Calculated properties

bare Mo(110), band of the antisymmetric deformation of CH3 bonded to Mo and Si (mixed with the umbrella of CH3 bonded to Mo and Si; the lower in wavenumber of 2 such; one mode per cell) at the reacting site before the step Cl* + SiMe3* → SiMe3Cl (earlier: SiMe3Cl dissociates at its bond to Cl), 1.1 nm² cell by DFT-PBEsol (remark: such values missed their lab check in r2SCAN+rVV10) -> harmonic frequency 1214 cm⁻¹
H-saturated Ge(100)-2×1 (two H per dimer, one on each Ge), band of the rock of CH3 bonded to C (mixed with the skeletal bend at N bonded to two C and Hf; skeletal bend at Hf bonded to Ge and three N; the 3rd highest in wavenumber of 3 such; 2 modes per cell) at the reacting site after the step Ge-H* + Hf(NEtMe)4 → Ge-Hf(NEtMe)3* + HNEtMe, simulation cell of 1.3 nm² by r2SCAN+rVV10 (remark: the product may have lower forms) -> harmonic freq. (intensity-weighted avg.) 449 cm⁻¹, ω_harm (D in place of H) 396 cm⁻¹
wurtzite ZnO (space group P63mc), aluminum-silver pair (Al(Zn)–Ag(Zn)), charge 0, C1 symmetry, local vibrational mode: the 2nd highest of 8 by PBEsol at r2SCAN's lattice (remark: its lab check passed, but had no case like this) -> harmonic vibrational frequency 665 cm⁻¹
HfO2 (space group Pca21), lanthanum-carbon pair (La(Hf)–C(O)), charge -1, at a 4-fold site of O, C1 symmetry, local vibrational mode: the only one, an asymmetric Hf-C-Hf stretch by DFT-r2SCAN (remark: its lab check passed, but had no case like this) -> harmonic vibrational frequency 879 cm⁻¹, harmonic LVM frequency (defect carbon as ¹³C instead of ¹²C) 850 cm⁻¹
Si(001)-(2×1):H surface (termination intact outside the sites involved), band of the antisymmetric Si-H stretch of SiH3 bonded to Si (2 modes per cell) at the reacting site after the step SiH3Cl(g) → SiH3* + Cl* (at the two atoms of one dimer (bare Si and bare Si)), simulation cell of 2.4 nm² by rev-vdW-DF2 (remark: the product may have lower forms) -> harmonic freq. (intensity-weighted avg.) 2149 cm⁻¹
monoclinic ZrO2, titanium-nitrogen pair (Ti(Zr)–N(O)), charge +4, at a 3-fold site of O, C1 symmetry, local vibrational mode: the highest of 2, mainly a stretch of O-N by RPBE at r2SCAN's lattice (remark: its lab check passed, but had no case like this) -> harmonic vibrational frequency 1113 cm⁻¹
clean Rh(111), band of the rock of CH3 bonded to N (the 2nd highest in wavenumber of 3 such; one mode per cell) at the reacting site after the step SiMe3(NMe2) → SiMe3* + NMe2*, simulation cell of 1.0 nm² by r2SCAN+rVV10 (remark: such values missed their lab check in r2SCAN+rVV10; the product may have lower forms) -> harmonic frequency 1111 cm⁻¹, ω_harm (D in place of H) 908 cm⁻¹
clean Ir(111), band of the Al-Cl stretch of Cl bonded to Al (one mode per cell) at the reacting site after the step AlCl3 → AlCl2* + Cl*, simulation cell of 1.0 nm² by r2SCAN+rVV10 (remark: such values missed their lab check in r2SCAN+rVV10; the product may have lower forms) -> harmonic frequency 565 cm⁻¹
α-cristobalite SiO2(101) surface with 4.9 single silanol groups per nm², band of the O-H stretch of hydrogen-bonded OH bonded to Si (the lower in wavenumber of 2 such; one mode per cell) at the reacting site before the step O-Ru(C5H5)(CO)2* + H2O → O-Ru(OH)(CO)2* + CpH (earlier: RuCpEt(CO)2 binds at O-H and loses Et as C2H6), simulation cell of 1.6 nm² by r2SCAN+rVV10 (remark: such values missed their lab check in r2SCAN+rVV10) -> harmonic frequency 3472 cm⁻¹, ω_harm (D in place of H) 2532 cm⁻¹
clean Al(111), band of the antisymmetric N-C stretch of CH3 bonded to N (mixed with the rock of CH3 bonded to N; the higher in wavenumber of 2 such; one mode per cell) at the reacting site after the step SiMe3* → SiMe2* + Me* (earlier: SiMe3(NMe2) dissociates at its bond to NMe2), simulation cell of 1.1 nm² by r2SCAN+rVV10 (remark: such values missed their lab check in r2SCAN+rVV10; the product may have lower forms) -> harmonic frequency 1109 cm⁻¹
GaN(10-10) passivated with one NH2 group on every outermost Ga and one H atom on every outermost N, band of the N-H stretch of hydrogen-bonded NH2 bonded to Ga (one mode per cell) at the reacting site after the step N-H* + HfCl4 → N-HfCl3* + HCl, simulation cell of 1.0 nm² by r2SCAN+rVV10 (remark: the product may have lower forms) -> harmonic frequency 3280 cm⁻¹, ω_harm (D in place of H) 2385 cm⁻¹
clean Ru(0001), band of the antisymmetric N-C stretch of CH3 bonded to N (mixed with the rock of CH3 bonded to N; the 3rd highest in wavenumber of 3 such; 2 modes per cell) at the reacting site after the step Ti(NMe2)4 → Ti(NMe2)3* + NMe2*, simulation cell of 1.0 nm² by r2SCAN+rVV10 (remark: such values missed their lab check in r2SCAN+rVV10; the product may have lower forms) -> harmonic freq. (intensity-weighted avg.) 1037 cm⁻¹
bare W(110), band of the C-H stretch of CH bonded to two C and W (the highest in wavenumber of 3 such; 2 modes per cell) at the reacting site after the step aniline → NHPh* + H* (aniline dissociates at a bond to H), 1.1 nm² cell by DFT-PBEsol (remark: such values missed their lab check in r2SCAN+rVV10; the product may have lower forms) -> harmonic freq. (intensity-weighted avg.) 3084 cm⁻¹
α-SnO, nitrogen substituting for oxygen (N(O)), charge -1, S4 but nearly D2d symmetry, local vibrational mode: the only one, 2-fold degenerate by HSE06 at r2SCAN's lattice (remark: its lab check passed, but had no case like this) -> harmonic vibrational frequency 571 cm⁻¹
molybdenite (MoS2) (space group P63/mmc), tungsten-carbon pair (W(Mo)–C(S)), 2H polytype, at the measured lattice, charge -1, Cs symmetry, local vibrational mode: the 3rd highest of 3 by DFT-HSE06 -> harmonic vibrational frequency 588 cm⁻¹
bare TiN(100) surface, band of the antisymmetric C-H stretch of CH3 bonded to Si (4 modes per cell) at the reacting site after the step SiMe3Cl → SiMe3* + Cl*, simulation cell of 1.2 nm² by r2SCAN+rVV10 (remark: such values missed their lab check in r2SCAN+rVV10; the product may have lower forms) -> harmonic freq. (intensity-weighted avg.) 3073 cm⁻¹, anharmonic vibrational frequency in the Morse approximation 2942 cm⁻¹, ω_harm (D in place of H) 2273 cm⁻¹